Simulation summary

[PW6B95-D3(BJ)//ωB97X-D3(BJ)] intermediate structure in the gas-phase conversion of W(CO)5 and GeH4 into WH(GeH3)(CO)5 by oxidative addition, singlet, with both the old and the new bonds (remark: not checked against measurements): enthalpy minus the summed enthalpies of the isolated reactants, all at 298 K = -88.1 kJ/mol
[transition-state theory with Eckart tunneling on r2SCAN-D4//ωB97X-D3(BJ)] metathesis reaction TaH(CH3O)4 + SiH4 → TaH2(CH3O)3 + SiH3OCH3 in the gas phase (remark: not checked against measurements): log10(k∞/cm³ molecule⁻¹ s⁻¹) at 100 °C = -19.7, log10(k∞/cm³ molecule⁻¹ s⁻¹) at 200 °C = -18.5, log10(k∞/cm³ molecule⁻¹ s⁻¹) at 300 °C = -17.7, log10(k∞/cm³ molecule⁻¹ s⁻¹) at 400 °C = -17.1
[HSE] HfSiO4 (space group I41/amd, #141), point defect Sb(Hf), charge -2, spin 1/2, about D2d symmetry, nucleus: O with 1 Si at 1.61 Å, 1 Hf at 2.13 Å and 1 Sb at 2.25 Å, 2.25 Å from the atom with the most spin, mean of 4 alike (remark: this charge is never the stable one): net p-electron spin within the atom's projector augmented-wave sphere = 0.001 electrons
[r²SCAN] zinc-blende InP (space group F-43m), Mg on In's site next to Sn on In's site, charge 0: ⟨q_Bader⟩ over 3 In atoms at 5.5 Å from the defect centre = 0.82 e, net Bader charge of one indium atom located 6.2 Å from the centre of the defect = 0.82 e, net Bader charge of one indium atom located 6.3 Å from the centre of the defect = 0.82 e
[HSE06 on r2SCAN geometries] amorphous Ga-Zn mixed oxide with a molar Ga-to-Zn ratio of 1:2, Zn atom (neighbours O at 1.90, 2.00, 2.05 and 2.16 Å; nearest metal Zn at 2.78 Å; 5.09 Å from the defect) at an O vacancy holding one H (charge 0; as H on metal; the missing O was bonded to 1 Ga and 3 Zn; nearest metals Ga at 2.0 Å, Zn at 2.0 Å, Zn at 2.3 Å, Zn at 2.4 Å and Ga at 3.6 Å) (remark: not checked against measurements; a learned potential made the glass; the isotropic part lacks core polarization; this form is never the stable one in HSE06): ⁶⁷Zn Fermi contact coupling constant = 7.3 MHz, zinc-67 principal hyperfine parameter A of smallest magnitude = 7.0 MHz, intermediate-magnitude principal value of the ⁶⁷Zn hyperfine tensor = 7.1 MHz, principal value of A(⁶⁷Zn) with the largest magnitude = 7.7 MHz
[rev-vdW-DF2] bare Rh(111), ordered monolayer of the carboxylic acid C8H8O2 (R-COOH → RCOO* + ½ H2, R = benzyl), 3.22 molecules per nm², 1 per cell (remark: not checked against measurements): energy change per molecule on reaction of the gas with the uncoated surface (negative if energy is released) = -1.35 eV, reaction energy per unit area relative to the uncoated surface and gas-phase molecules (negative = favorable) = -4.3 eV/nm², Φ_bare = 5.46 eV
[RPBE//r2SCAN+rVV10] otherwise adsorbate-free Ge(001)-(2×1), reaction BCl2* → BCl* + Cl* (decomposition of an adsorbed fragment; the group's Cl moves to a surface Ge atom that is three or more bonds from its site, and its B atom bonds to a surface Ge atom that is bonded to its site) at neighbouring atoms of two dimers in one row (Ge-BCl2 and Ge-Cl), 2.56 nm² cell (remark: r2SCAN+rVV10 missed its lab check on barriers; other bonds change too): reverse activation barrier Ea(rev) = 0.66 eV
[r2SCAN molecular dynamics] BN, struck N lattice atom, hexagonal BN structure, bonded to 3 B, 192-atom cell at 0 K, at r2SCAN+rVV10's lattice, kicked about 3° off [11-20], 33° from pointing at a bonded neighbour, on a line that passes 0.1 Å from the N atom 2.5 Å ahead, one trajectory after a recoil of 32.6 eV: final number of boron vacancies (V_B) = 0.00, final number of nitrogen vacancies (V_N) = 1, residual misplaced atom count (interstitial, shifted or anti-site) = 2, number of same-species replacements = 0.00, final displacement of the primary knock-on atom = 2.6 Å
[harmonic transition-state theory on RPBE//rev-vdW-DF2] ligand dissociation AlH(N(CH3)3)* → AlH* + N(CH3)3* on the Al/Ru-terminated (110) facet of RuAl: log10 of the forward rate constant in s⁻¹ at 200 °C = 2.7, log10 of the forward rate constant in s⁻¹ at 300 °C = 4.6, log10 of the forward rate constant in s⁻¹ at 400 °C = 6.0, log10 of the reverse rate coefficient in s⁻¹ per surface site at 300 °C, for unit coverages of the reacting species = 11.5
[PBEsol on r2SCAN+rVV10 geometries] a free-standing (010) film of 6 cation layers cut from polar orthorhombic (Pca21) ZrO2, polar axis c, 2×1 cell, bare, doped with 1 Al for Zr and 1 interstitial H per 54 Å² cell, dopants in the second cation layer (remark: the same calculation in r2SCAN+rVV10 missed its lab check): E_seg (referenced to the film center, negative if favorable) = -0.607 eV per Al
[optB86b-vdW on r2SCAN geometries] Ta2N (space group P-31m, #162), point defect Fe(i) (remark: not checked against measurements): dissolution energy of Fe, referenced to bulk Fe = 4.06 eV
[PBEsol ΔSCF on r2SCAN+rVV10 geometries] β-Si3N4 (0001) facet functionalized with OH at 6.0/nm² and NH at 6.0/nm², Al atom (bonded to O and 2 C, and to O of the surface) of intact adsorbed AlMe2(OiPr), coverage 0.67 per nm² (remark: its lab check passed, but had no case like this; the surface is metastable, as it has a lower form; its calibration, in a metal, may not carry over): Al 2p3/2 binding energy (referenced to the vacuum level of the adsorbate-free surface, calibrated to one measured line) = 78.48 eV
[optB88-vdW//rev-vdW-DF2] dissociation of adsorbed CH3CH(CH3)OH into adsorbed CH3CH(CH3)O and H on F-precovered Mo(110) (10.7 F atoms per nm²), 1.12 nm² cell (remark: the same calculation in rev-vdW-DF2 missed its lab check on clean surfaces' barriers; the layer has a lower arrangement that the search missed; the barrier may be too high, as the path starts above the reactants' lowest state): activation energy (Ea) relative to the adsorbed reactant state = 0.89 eV, ΔΔE_TS (covered − clean, each vs. gas phase) = 0.05 eV
[rev-vdW-DF2] a 5-atom Co cluster on α-cristobalite SiO2(101) with 2.4 OSiMe3 and 2.4 OH per nm², lowest form found, unreacted with the surface (remark: the same calculation in r2SCAN+rVV10 missed its lab check; may include a change of the surface itself; an atom lies within the surface; rests on an intact structure that is metastable against reacting with the surface): Eb/n relative to isolated adatoms (positive = attractive) = 2.12 eV, E_detach (one atom to an isolated adatom) = 2.71 eV, E/atom above the bulk metal = 2.47 eV, binding energy per atom relative to free atoms (positive = bound) = 2.70 eV, splitting energy into 3-atom + 2-atom adsorbed clusters = 2.88 eV
[r2SCAN with a full core hole] amorphous mixed oxide of indium, gallium and zinc in the atomic proportions 2:1:3, O atom (neighbours Zn at 1.93 Å (which has 4 O), Zn at 1.95 Å (5 O), In at 2.05 Å (5 O)), defect-free, quenched sample 4, 1 eV broadening, energy scale calibrated to ZnO's measured peak (remark: such values missed their lab check; a learned potential made the glass): E_onset (O K-edge, σ = 0.25 Mb) = 531.52 eV, O K-edge XAS intensity-weighted average energy (IWAE, 528–548 eV) = 538.25 eV, position of the 1st of 3 absorption peaks at the O K edge = 534.6 eV, energy of the 2nd of 3 maxima in the oxygen K-edge X-ray absorption spectrum = 536.8 eV, energy of the 3rd of 3 peaks in the O K-edge XAS spectrum = 540.0 eV
[rev-vdW-DF2] cyclo[CCCHCHCHCH]* on Si-terminated Mo5Si3(110) (remark: this method missed its lab check): E_form using CH4 gas and H2 gas as references = 6.08 eV